A 2D sheet of molybdite (MoO3) (2L) was studied in rev-vdW-DF2, where its electron effective mass equals 0.61 mₑ.